DFT results

Formula  Symmetry  Case  Functional  Remark  Result
Y₂RuIn₃  No. 194  neutral antisite indium on the ruthenium sublattice, 36-atom cell  PBEsol  -  D(E) averaged from about 0.4 eV below to about 0.4 eV above E_F 0.564 states/eV per atom
Y3Ge4  Cmcm  -  SG4  -  D(E) averaged from about 0.4 eV below to about 0.4 eV above E_F 0.342 states/eV per atom
Au₂GeSb  No. 166  neutral vacancy on the antimony sublattice, 28-atom cell  r²SCAN+rVV10  doubtful: the cell's symmetry or starting geometry may have kept it from a lower structure  D(E) averaged from about 0.4 eV below to about 0.4 eV above E_F 0.481 states/eV per atom
ZrPdGe  No. 36  -  PBEsol  -  D(E) averaged from about 0.4 eV below to about 0.4 eV above E_F 0.296 states/eV per atom
MgRhZn  No. 107  cadmium atom occupying a magnesium lattice site, 1 in 9  WC  -  D(E) averaged from about 0.4 eV below to about 0.4 eV above E_F 0.297 states/eV per atom
pentacopper silicide (Cu₅Si)  No. 8  neutral antisite silicon on the copper sublattice (site 3 of 5), 36-atom cell  LDA  -  D(E) averaged from about 0.4 eV below to about 0.4 eV above E_F 0.286 states/eV per atom
Sc₂CrPt₉  No. 123  manganese atom occupying a scandium lattice site, 1 in 4  r2SCAN  -  D(E) averaged from about 0.4 eV below to about 0.4 eV above E_F 0.810 states/eV per atom; spin polarization near the Fermi level 26.93 %; total spin moment m_s of the cell 9.919 μ_B; maximum local spin moment 4.214 μ_B
Hf₂Ga₂Al  No. 127  -  HSE06  -  D(E) averaged from about 0.4 eV below to about 0.4 eV above E_F 0.337 states/eV per atom